With optB88-vdW//rev-vdW-DF2, we obtain for the reaction Ru(EtCp)2* → Ru(cyclo[C(CH2CH3)CCHCHCH])(EtCp)* + H* on Ru(10-15) precovered with 11.8 H per nm² (lateral cell area: 1.69 nm²) (remark: the same calculation in rev-vdW-DF2 missed its lab check on clean surfaces' barriers) a transition-state energy relative to the gas-phase reactant of -0.52 eV and a change in apparent activation energy relative to the clean surface, both measured from the gas phase of 1.89 eV.

With RPBE//rev-vdW-DF2, we obtain for the reaction AlH3(N(CH3)3)* → AlH2(N(CH3)3)* + H* on Mo(110) precovered with 8.0 Cl per nm² (1.12 nm² cell) (remark: the barrier may be too high, as the path starts above the reactants' lowest state; the saddle has no imaginary mode on a rigid slab; the layer rearranges into a higher form than its reference, and a lower one may exist) a transition-state energy relative to the gas-phase reactant of 0.11 eV and a change in apparent activation energy relative to the clean surface, both measured from the gas phase of 2.62 eV.

With r2SCAN+rVV10//rev-vdW-DF2, we obtain for (CH<sub>3</sub>)<sub>3</sub>CNH<sub>2</sub>* → CH<sub>3</sub>C(CH<sub>2</sub>)(CH<sub>3</sub>)NH<sub>2</sub>* + H* on Ir(111) precovered with 6.8 Cl/nm² (lateral cell area: 1.03 nm²) (remark: the same calculation in rev-vdW-DF2 missed its lab check on clean surfaces' barriers; any barrier to entering the layer is left out) a transition-state energy relative to the gas-phase reactant of -1.02 eV.